Computed values

- aqueous-phase scission of the vanadium–oxygen bond in VO(OH)2-OVO(OH)2 (a molecular model for V2O5) by the F⁻ ion, with 3 extra explicit water molecules and 1 M etchant, route where the new group first attaches to the metal: ωB97M-V/SMD//B3LYP-D4 (remark: this method missed its lab check; the vibrations don't confirm a saddle; includes the metal's uptake of water; the metal may hold too few waters; forms with a further bridge, which can be much lower, were left out) E_el(TS2, V–O cleavage) − E_el(separated reactants) -75.4 kJ mol⁻¹
- aqueous cleavage of the Si-Ge bond of SiH2-Ge on an edge of a ten-atom cage cut from silicon and capped with H, as on a (100) face, with Si elsewhere (a cluster model of SiGe) by HF, plus 3 explicit H2O, etchant conc. 1 M, proceeding associatively: ωB97M-V/SMD//B3LYP-D4 (remark: this method missed its lab check; no saddle was found, so a constrained structure stands in for it) E_el(TS2, Si–Ge cleavage) − E_el(separated reactants) 44.7 kJ mol⁻¹
- Si–H bond cleavage in SiH2(OH)-H by F⁻ in aqueous solution, plus 3 explicit H2O, etchant conc. 1 M, proceeding associatively: ωB97M-V/SMD//B3LYP-D4 (remark: this method missed its lab check; no saddle was found, so a constrained structure stands in for it) E_el(TS2, Si–H cleavage) − E_el(separated reactants) 26.2 kJ mol⁻¹
- Hf-N bond breaking at the oxidized surface of hafnium nitride (modeled by the cluster Hf(OH)3-NHHf(OH)3) by an aqueous F⁻ etchant, with 3 extra explicit water molecules and 1 M etchant, route where the new group first attaches to the metal: ωB97M-V/SMD//B3LYP-D4 (remark: this method missed its lab check; includes the metal's uptake of water; the metal may hold too few waters; forms with a further bridge, which can be much lower, were left out) E_el(TS2, Hf–N cleavage) − E_el(separated reactants) -220.1 kJ mol⁻¹
- NH2O⁻ attack on a Si(GeH3)2(OH)-GeH3 cluster representing SiGe with Si–Ge bond rupture in aqueous medium, plus 3 explicit H2O, etchant conc. 1 M, proceeding associatively: ωB97M-V/SMD//B3LYP-D4 (remark: this method missed its lab check; the vibrations don't confirm a saddle) E_el(TS2, Si–Ge cleavage) − E_el(separated reactants) -70.4 kJ mol⁻¹
- the aqueous oxidation of the Ge-Si bond of Ge(OSiH3)2(SiH3)-SiH3 (a cluster model of SiGe under its native oxide) by H2O2, 3 further explicit waters, etchant at 1 mol/L, multistep oxidation: ωB97M-V/SMD//B3LYP-D4 (remark: this method missed its lab check; no saddle was found, so a constrained structure stands in for it) E_el(TS2, Ge–Si cleavage) − E_el(separated reactants) 17.1 kJ mol⁻¹
- the aqueous oxidation of the Si-Sb bond of SiH2(OH)-SbH2 (a cluster model of antimony-doped silicon) by H2O2 with HCl, 3 further explicit waters, etchant at 1 mol/L, its parts already together, multistep oxidation: ωB97M-V/SMD//B3LYP-D4 (remark: this method missed its lab check; probably too high, as this functional overestimates saddles with a long O-O bond) electronic energy of the second transition state relative to the separated reactants (Sb-O forms, Si-Sb breaks, O-O breaks and 3 H transfers) 51.6 kJ/mol